formula; space group; system; theory; remark; result
(0001) lonsdaleite Ge surface; -; 16.8 Å layer with hydrogen surface passivation; rSCAN; -; electron affinity 4.30 eV
hexagonal Laves phase YOs₂; -; scandium-on-yttrium substitution (Sc_Y), x_Sc = 25%; GGA-PBEsol; -; N(E) within ~0.4 eV of E_F 0.919 states/eV per atom
RbAu; Pm-3m; Zn substituting for Au, 1 in 16; r²SCAN+D4; doubtful; ΔE_sub 1.03 eV
SbVSe₄; P2/m, monoclinic; -; PET-OMat-S (machine-learned potential); doubtful: it includes the strain energy of another functional's geometry; E_form -0.38 eV/atom